## single Al adatom at a B-type step on Al(111) with Ta in every other edge site
RPBE results
remark: the same calculation in r2SCAN+rVV10 missed its lab check on metal adatoms; the added element's arrangement is assumed
adatom binding energy at the foot of the step, relative to the free atom (negative if bound): -3.361 eV

## isolated In(ads) at step B (triangular microfacet) of Ag(111)
RPBE results
remark: the same calculation in r2SCAN+rVV10 missed its lab check on metal adatoms
adatom binding energy at the foot of the step, relative to the free atom (negative if bound): -2.199 eV

## a single Sb adatom at a close-packed step of Rh(100)
DFT-PBEsol results
remark: not checked against measurements
adatom binding energy at the foot of the step, relative to the free atom (negative if bound): -6.012 eV

## a single Ti adatom at a close-packed step of Pt(100)
RPBE results
remark: the same calculation in r2SCAN+rVV10 missed its lab check on metal adatoms; the adatom is metastable, as it's lower once it enters or rearranges the surface
adatom binding energy at the foot of the step, relative to the free atom (negative if bound): -7.386 eV

## a single Ti adatom at a B step (with a triangular microfacet) of Os(0001)
r2SCAN+rVV10 results
remark: this method missed its lab check on metal adatoms
adatom binding energy at the foot of the step, relative to the free atom (negative if bound): -6.415 eV

## lone Ag adatom at a square-microfaceted A step on Re(0001)
r2SCAN+rVV10 results
remark: this method missed its lab check on metal adatoms
adatom binding energy at the foot of the step, relative to the free atom (negative if bound): -3.544 eV

## lone Mn adatom at a square-microfaceted A step on Ir(111)
r2SCAN+rVV10 results
remark: this method missed its lab check on metal adatoms
adatom binding energy at the foot of the step, relative to the free atom (negative if bound): -5.138 eV

## lone Ir adatom at a square-microfaceted A step on Ni(111)
RPBE results
remark: the same calculation in r2SCAN+rVV10 missed its lab check on metal adatoms
adatom binding energy at the foot of the step, relative to the free atom (negative if bound): -5.662 eV

## lone Ni adatom at a square-microfaceted A step on Hf(0001)
r2SCAN+rVV10 results
remark: this method missed its lab check on metal adatoms; the program warned about an electronic state; the slab's magnetism may be an artefact
adatom binding energy at the foot of the step, relative to the free atom (negative if bound): -5.610 eV

## a single Rh adatom at an A step (with a square microfacet) of Au(111)
DFT-PBEsol results
remark: the same calculation in r2SCAN+rVV10 missed its lab check on metal adatoms; the adatom is metastable, as it's lower once it enters or rearranges the surface
adatom binding energy at the foot of the step, relative to the free atom (negative if bound): -4.978 eV

## lone Pt adatom at a square-microfaceted A step on Mg(0001)
r2SCAN+rVV10 results
remark: this method missed its lab check on metal adatoms; the adatom is metastable, as it's lower once it enters or rearranges the surface
adatom binding energy at the foot of the step, relative to the free atom (negative if bound): -6.969 eV

## isolated Ni(ads) at step B (triangular microfacet) of Cu(111)
DFT-PBEsol results
remark: the same calculation in r2SCAN+rVV10 missed its lab check on metal adatoms
adatom binding energy at the foot of the step, relative to the free atom (negative if bound): -4.532 eV

## Au/V(110), single adatom at a close-packed step
r2SCAN+rVV10 results
remark: this method missed its lab check on metal adatoms
adatom binding energy at the foot of the step, relative to the free atom (negative if bound): -4.727 eV

## stepped Nb(110) with a close-packed step and a single Nb adatom
DFT-PBEsol results
remark: the same calculation in r2SCAN+rVV10 missed its lab check on metal adatoms
adatom binding energy at the foot of the step, relative to the free atom (negative if bound): -7.257 eV

## a single Mg adatom at a B step (with a triangular microfacet) of Pd(111)
DFT-PBEsol results
remark: the same calculation in r2SCAN+rVV10 missed its lab check on metal adatoms; the program warned about an electronic state
adatom binding energy at the foot of the step, relative to the free atom (negative if bound): -3.646 eV

## a single Cu adatom at an A step (with a square microfacet) of Zn(0001)
DFT-PBEsol results
remark: the same calculation in r2SCAN+rVV10 missed its lab check on metal adatoms; the adatom is metastable, as it's lower once it enters or rearranges the surface
adatom binding energy at the foot of the step, relative to the free atom (negative if bound): -3.545 eV

## lone In adatom at a square-microfaceted A step on Ru(0001)
r2SCAN+rVV10 results
remark: this method missed its lab check on metal adatoms; the slab's magnetism may be an artefact
adatom binding energy at the foot of the step, relative to the free atom (negative if bound): -4.486 eV